Simulation summary

Formula; Space group; Case; Functional; Remark; Result
wurtzite AlN; P63mc; Hf on Al's site next to Sc on Al's site, charge +1, atom: Hf with 4 N at 2.01 to 2.04 Å, part of the defect; r2SCAN meta-GGA; -; ground-state Bader charge of Hf 2.22 e
TS1 for aqueous H3PO4 cleavage of the Ti-N bond in TiF3-NHTi(OH)3, a cluster for the oxidised Ti nitride surface; -; "3 further explicit waters, etchant at 1 mol/L, a path on which the metal first binds the new group; at this point: Ti-O forms"; B3LYP-D4/C-PCM; -; "titanium–nitrogen separation along the bond to the leaving group 2.113 Å; imaginary frequency magnitude 92 cm-1; bond-forming Ti–O distance 2.819 Å; angle between the incoming and leaving groups at the reaction center 78 deg"
quartz (SiO2); P3_221, No. 154; pair made of substitutional fluorine on the oxygen site and substitutional carbon on the oxygen site (F_O–C_O), spin magnetic moments of 0 and 1 μB in charge states +1 and 0, respectively; HISS; this method missed its lab check; "trap level Et − Ev (+/0) 2.05 eV; trap depth Ec − Et (+/0) 6.92 eV"
step CH3CH(CH3)OH* → CH3CH(CH2)OH* + H* on hfac-precovered Ru(0001) (1.3 hfac/nm²); -; 1.59 nm² cell, hfac: hexafluoroacetylacetonate; optB88-vdW//rev-vdW-DF2; "the same calculation in rev-vdW-DF2 missed its lab check on clean surfaces' barriers; any barrier to entering the layer is left out"; Ea,app (from the gas-phase reactant) -0.87 eV
Si2 Ta1; P6_222, No. 180; substitutional yttrium on the tantalum site (Y_Ta); r2SCAN meta-GGA; -; "partial charge on yttrium from Bader analysis 1.33 e; local magnetic moment on Y 0 μ_B; Ω_rel 11.6 Å3; shortest yttrium-silicon distance 2.68 Å; shortest yttrium-tantalum distance 3.25 Å"
bare β-Si3N4(0001); -; Cl atom (bonded to Cl, and to Si of the surface) of intact adsorbed Cl2, coverage 0.67 per nm²; r2SCAN ΔSCF on r2SCAN+rVV10 geometries; "not checked against measurements; the surface is metastable, as it has a lower form; at best metastable, as a reacted form is lower"; ΔBE_initial(Cl 2p3/2) vs Cl bonded to Cl in gas-phase Cl2 1.43 eV
Bi/F co-substituted rutile TiO2 (1 Ti-site Bi and 1 O-site F per 16 f.u.); -; lowest-energy configuration found, zero stress, space group Fmm2; r2SCAN+rVV10; "not checked against measurements; the rutile cell can't hold a distortion that may lower it"; "mean Ti–X distance (X = bonded atom) 1.947 Å; minimum bond length around Ti 1.827 Å; ECoN(Ti) 5.7; maximum titanium offset with respect to its site in the ideal structure 0.17 Å; mean Bi–X distance (X = bonded atom) 2.245 Å; minimum bond length around Bi 2.240 Å"
a-InGaO (In:Ga = 1:1); -; "Ga atom (bonded to 5 O; to 6 O without the defect; 3.30 Å from the defect) at interstitial H (charge +1; as a hydroxyl; nearest metals Ga at 2.3 Å, Ga at 2.5 Å, In at 2.7 Å, In at 2.8 Å and Ga at 3.3 Å)"; r2SCAN meta-GGA; "not checked against measurements; a learned potential made the glass; includes a lasting rearrangement of the glass; without the cell's charged background, about 0.2 eV higher per unit of positive charge; with the core hole its sign may differ"; "initial-state Ga 1s core-level binding energy shift relative to the Ga average in the defect-free film 0.17 eV; initial-state gallium 1s core-electron binding energy minus that of the same atom without the defect -0.21 eV"